crystal, symmetry, method, remark, result
MoRu2Al, Fm-3m, DFT (PBEsol), without LO-TO splitting, highest zone-center phonon 319 cm-1
RuAgCu2, P3m1, PET-OMAD-S (machine-learned potential), -, formation energy 0.29 eV/atom
A15 V3Ge, Pm-3n, MS2, -, density of states within about 0.2 eV of the Fermi level 1.365 states/eV per atom
D019 MoIr3, -, DFT (PBE), -, computed band gap 0.00 eV